First-principles data

- Ta3Ag2(1 1 0) slab [I4/mmm, no. 139], slab thickness = 9.5 Å: HSE06 DOS within ~0.2 eV of EF 0.503 states/eV per atom
- Rb2MgCdF6 [P4/mmm, no. 123], bismuth-for-cadmium substitution (BiCd), on 1 of 4 sublattice sites: r2SCAN+D3(BJ)-ATM ΔE_sub 3.68 eV
- Sc3Pd2NiSn3 [P-62m, no. 189], neutral tin-on-palladium antisite (SnPd), 27-atom host supercell, chemical potentials taken from the elemental phases: BEEF-vdW (remark: doubtful: it includes the strain energy of another functional's geometry) formation enthalpy 2.38 eV
- SrRhPdP2 [I-4m2], (100) surface, 4.1 Å film: HSE06 DOS within ~0.2 eV of EF 0.491 states/eV per atom
- Pd2AuAgSn4 [P-3m1], (10-10) surface, 10.8 Å film: r2SCAN average nearest-neighbor distance 2.721 angstrom, separation of the film's two opposite outermost atomic planes 9.399 angstrom, shortest interatomic distance d_min 2.667 angstrom
- AgCu7 [I4/mmm, no. 139]: EAM (force field) lowest optical phonon frequency at Γ (imaginary shown as negative) 105.1 cm^-1
- AuCu5Sn6 [R-3], As substituting for Sn, 1 in 12: N12 (remark: doubtful: it includes the strain energy of another functional's geometry) ΔE_sub 0.41 eV
- SrCuMnSe3 [P21/m], neutral Sr vacancy, 24-atom cell: EV93 DOS within ~0.4 eV of EF 0.458 states/eV per atom, spin polarization near EF 72.52 %, net spin magnetic moment per cell 14.15 μ_B, maximum site-projected spin moment 3.872 μ_B
- Pb3Sn3S4Se2 [P3m1, no. 156], neutral selenium-site vacancy (VSe) (next to 3 Pb and 3 Sn), 36-atom host supercell, chemical potentials taken from the elemental phases: N12 formation enthalpy 1.58 eV
- cubic calcium zirconium hexafluoride(0 0 1) slab [Fm-3m, no. 225], slab thickness = 12.8 Å: HSE03 electron affinity χ 2.27 eV
- LiBaGaP2(1 0 0) slab [C2/m, no. 12], slab thickness = 10.8 Å: GAM electron affinity χ 2.69 eV
- TiClI2 [Ama2, no. 40], hafnium-for-titanium substitution (HfTi), on 1 of 8 sublattice sites: LDA DOS within ~0.4 eV of EF 0.944 states/eV per atom, spin polarization near EF 35.41 %, net spin magnetic moment per cell 2.819 μ_B, maximum site-projected spin moment 0.458 μ_B
- D022 VPd3 [I4/mmm], Fe substituting for Pd (site 2 of 2), 1 in 24: OFR2 (remark: doubtful: it includes the strain energy of another functional's geometry) ΔE_sub 0.53 eV
- Nb2Se3, two-dimensional (2D) nanosheet: optB88-vdW DOS within ~0.4 eV of EF 0.420 states/eV per atom
- V2MoCr [Fm-3m], (110) surface, 8.4 Å film: HSE06 calculated band gap Eg 0.00 eV
- MgSnSi2O6(0 0 1) slab [C2/c, no. 15], slab thickness = 10.3 Å: r2SCAN VBM depth below vacuum 5.97 eV
- Mg4YAg(0 0 1) slab [Pmma, no. 51], slab thickness = 7.6 Å: r2SCAN calculated band gap Eg 0.00 eV
- Mg2CdSe2Te [Cm, no. 8], thallium-for-cadmium substitution (TlCd), on 1 of 6 sublattice sites: TASK calculated energy gap between occupied and unoccupied states 0.000 eV
- Zr4NiGe [I422], (100) surface, 9.7 Å film: PBEsol DOS within ~0.2 eV of EF 1.275 states/eV per atom
- MgSc4In3 [Pmma, no. 51]: r2SCAN length of lattice vector a 10.27 angstrom, b lattice parameter 6.539 angstrom, c 5.323 angstrom
- ZrSHBr [R3m, no. 160]: SevenNet-l3i5+D3(BJ) (machine-learned potential) atomic volume 18.4 Å^3/atom
- Sc6Te3SeS2 [C2/m, no. 12], neutral scandium-on-tellurium antisite (ScTe) (site 2 of 2), 36-atom host supercell, chemical potentials taken from the elemental phases: r2SCAN+SOC (remark: doubtful: it includes the strain energy of another functional's geometry) formation enthalpy 4.96 eV
- TiCo3 [P63/mmc], (0001) surface, 14.4 Å film: PBEsol (remark: doubtful) DOS within ~0.2 eV of EF 1.215 states/eV per atom, spin polarization near EF -48.96 %
- plutonium(III) oxybromide(1 0 0) slab [P4/nmm, no. 129], slab thickness = 8.1 Å: PBEsol+SOC (remark: doubtful) DOS within ~0.2 eV of EF 1.805 states/eV per atom